Calculated properties

Ba2ZrPbO6 (#87), +1.6% equibiaxial strain in (001) by DFT-LDA (remark: doubtful) → harmonic average of the effective mass of holes over crystal directions 1.696 m₀
Cs2Tl2Br3Cl3 (Fmm2) by r²SCAN+D4 → harmonic average of the effective mass of holes over crystal directions 0.530 m₀